[r²SCAN] Mg3Ag12Ga in P4/mmm: unscreened Drude ħω_p = 7.67 eV, lowest principal unscreened plasma frequency = 7.41 eV, lowest plasmon energy ħω_pl = 7.47 eV, plasmonic quality factor −ε1/ε2 at 633 nm = 4.1, percentage of solar radiation absorbed by an opaque slab = 15 %, luminous transmittance of a 10 nm thick film = 50 %
[r²SCAN] Ce3ReN6 in Cmc21, #36: EFG tensor eigenvalue Vzz for Re = -28.2 ×10²¹ V/m², (Vxx − Vyy)/Vzz at the Re site = 0.17, size of the Re NMR quadrupolar coupling CQ = 1324 MHz, highest Re NQR frequency = 395 MHz
[r²SCAN] PbHBrF2 in P21/m: bromine 4p occupation number per atom = 5.4, mean energy of the filled bromine 4p states measured from the valence band edge = -1.24 eV, fluorine 2p occupation number per atom = 5.6, mean energy of the filled fluorine 2p states measured from the valence band edge = -3.99 eV
[r²SCAN] BaGe2P2 in P42mc, #105: electron effective mass mn* (density of states) = 0.89 m_e, conduction-band effective DOS at 300 K = 2.1e+19 cm⁻³, splitting between the lowest and second-lowest conduction bands = 0.32 eV, effective hole mass = 0.38 m_e, mdh* = 0.36 m_e, effective density of states in the valence band at 300 K = 5.4e+18 cm⁻³
[r²SCAN] BaAu10In in Pmmm, #47: average atomic basin volume of barium from Bader analysis = 24.7 Å3, average atomic basin volume of gold from Bader analysis = 20.9 Å3, average atomic basin volume of indium from Bader analysis = 22.9 Å3
[r2SCAN+rVV10] ZnScTe in R-3m, #166: Zn 3d partial density of states at the Fermi level per eV per Zn atom = 0.010, Sc 3d partial density of states at the Fermi level per eV per Sc atom = 0.55, Te 5s partial density of states at the Fermi level per eV per Te atom = 0.002, Te 5p partial density of states at the Fermi level per eV per Te atom = 0.032
[r²SCAN] LiTlZnS2 in I-4m2, #119: electron effective mass in the ab plane = 0.24 m_e, effective mass of electrons along the crystallographic c axis = 0.82 m_e
[r²SCAN] LaMgPt2Ga in I-4m2, #119: stiffness matrix element C11 = 131 GPa, stiffness matrix element C12 = 90.4 GPa, stiffness matrix element C13 = 94.5 GPa, stiffness matrix element C33 = 153 GPa, stiffness matrix element C44 = 25.1 GPa, stiffness matrix element C66 = 18.2 GPa
[r²SCAN] MoFe4Pt in F-43m, #216: density of states at the Fermi energy = 0.58 per eV per atom
[r²SCAN] Pd6Zn2P in P-62m, #189: real part ε1 of the complex permittivity for 633 nm light = -4.4, imaginary part of the dielectric function at 633 nm = 14
[r²SCAN] La2GdSbO7 in Imma, #74: gadolinium 4f occupation number per atom = 7.1, mean energy of the filled gadolinium 4f states measured from the valence band edge = -1.87 eV, antimony 5s occupation number per atom = 0.7, mean energy of the filled antimony 5s states measured from the valence band edge = -7.77 eV, antimony 5p occupation number per atom = 1.1, mean energy of the filled antimony 5p states measured from the valence band edge = -4.40 eV
[r²SCAN] Fe3Rh4Ir in Pmma: density of states at the Fermi energy = 0.73 per eV per atom